t-ZrO2, under biaxial strain of +2% in the (100) plane by HSE06 → calculated band gap 5.7 eV [lab value: unstrained ZrO2 (tetragonal, P42/nmc): band gap = 5.8 eV]
Ti2Zr4B3C (space group C2) by LDA → calculated band gap 0.0 eV
LaLuCu2O2Se2 (space group P4mm), +2% biaxial strain parallel to (100), zero out-of-plane strain by r²SCANh → calculated band gap 1.9 eV
Y3InS6 (space group R3) by HSE06 → calculated band gap 2.9 eV
CdSiTeO6 (space group P312) by HSE06 → calculated band gap 4.4 eV
MgPbF6 (space group R-3) by PBEsol+D3 → calculated band gap 2.7 eV
SnCGeSi5 (space group Pmm2) by HSE06 → calculated band gap 0.0 eV
TiSi2C3 (space group P3m1), -3% uniaxial strain along [0001], other dimensions held by HSE06 → calculated band gap 2.1 eV
ordered Hf0.5Zr0.5O2 (space group Pc), under biaxial strain of -1% in the (001) plane by DSH+SOC → calculated band gap 6.7 eV
La6Cu3Ni (space group Amm2), +1% uniaxial strain along [010], other dimensions held by HSE06 → calculated band gap 0.0 eV
Sr4Sb2O (space group I4mm) by LC-ωPBE → calculated band gap 5.8 eV
Hf2SSeTe2 (space group P3m1) by HSE06+D3(BJ) → calculated band gap 0.0 eV
ordered ZnS0.25Se0.75 (space group P-43m) by DD-r²SCANH → calculated band gap 2.9 eV
SiC (space group Pnnm) by LDA → calculated band gap 0.2 eV [lab value: SiC (hexagonal, P63mc): band gap = 3.0 eV (300 K)]
LiBa4CuC2O10 (space group I-42m) by r²SCAN+D3(BJ) → calculated band gap 1.4 eV
Mo2InC (space group P-6m2) by SCAN → calculated band gap 0.0 eV